compound  case  theory  remark  E_t − E_V (+3/+2, m-HfO₂) [eV]
V_O with 2 added H near the m-HfO₂(001)/a-SiO₂ interface  2.0 Å into the amorphous SiO2 from interface 1  TASK  one site in one model; one charge is only metastable; the passivant doesn't stay bonded at the defect; the same calculation in HSE06 missed its lab check  -0.07